intermetallic Li<sub>5</sub>Al<sub>4</sub> (P-3m1, #164), (10-10) surface plane, 15.4 Å film
functional: PBE+D3(BJ)
density of states N(E) averaged over approximately E<sub>F</sub> ± 0.2 eV: 0.271 states/eV per atom

alpha-Ga, (001) surface plane, 9.3 Å film
functional: DFT-PBE
density of states N(E) averaged over approximately E<sub>F</sub> ± 0.2 eV: 0.337 states/eV per atom